formula	space group	case	method	remark	result	measured
SiGe	P-6m2	-	PBEsol	-	bulk modulus K 81 GPa	-
AlC	P63/mmc	-	r²SCAN	-	electronic DOS in a window of about ±0.2 eV centered on the Fermi energy 0.458 states/eV per atom; Fermi-surface average of v_F 5.028 10⁵ m/s	-
lithium metatitanate	C2/c	-	PBE	-	average volume per atom 8.8 Å³/atom	-
SnCdSSe	-	sheet, +0.8% biaxial strain in its plane	HSE06	doubtful	VBM depth below vacuum 4.55 eV	-
zinc-blende ZnO	-	-	r²SCAN	-	calculated lowest direct bandgap 1.086 eV	band gap = 3.27 eV (zinc blende)
InAlO3	Pm-3m	-	PBEsol	-	ΔE_f -1.95 eV/atom	-
tellurium	Pm-3m	-	PBE	-	bulk modulus K 50 GPa	Te (P3121): bulk modulus = 23.3 GPa (298 K)
ZrGe3O8	P2/c	P2/c-ordered, unlike-pair fraction 50%	rigid-ion Morse (force field)	-	average volume per atom 11.2 Å³/atom	-
cubic SrTiO3	Pm-3m	started as Pm-3m	GW (G0W0@PBE)	-	calculated band-gap energy 3.38 eV	band gap = 3.25 eV (cubic perovskite)
TiVGe4	F222	ε_biax = -1.6% in the (001) plane	r²SCAN	-	calculated band-gap energy 0.00 eV	-
SnWS5	C2	shear strain of +4.5% between the [010] and [100] directions	PBEsol	doubtful: the cells may differ in a second way, such as a distortion that only some of them made, so their differences needn't come from the stated change	⟨d_NN⟩ 2.289 angstrom; shortest Sn–X distance (X in the first shell) 2.399 angstrom; maximum distance from Sn to its first-shell neighbors 2.460 angstrom	-
Sn2GeSi	Pmm2	ε_biax = +0.75% in the (001) plane	PBEsol	-	maximum distance from Si to its first-shell neighbors 2.605 angstrom; strain along the (001) plane normal -0.688 %	-
InCuSn2	P-6m2	-	PBE	-	average volume per atom 24.4 Å³/atom	-
alpha-germanium monosulfide	-	-	rVV10	-	highest zone-center phonon frequency of the computed cell 309.0 cm-1	-
CoCuAl5	Cm	ε_biax = +1% in the (010) plane	PBEsol	-	calculated band-gap energy 0.00 eV	-
KSbN2O8	R-3	-	WC	-	direction-averaged hole mass m_h (harmonic mean) 2.740 m0	-